formula & space group & theory & theoretical smallest direct gap [eV] \\
\hline
HgVO$_3$ & P$\bar{1}$, no. 2 & HSE06 & 3.04 \\
BaCaMgP2 & Cmc21 & HSE06 & 1.63 \\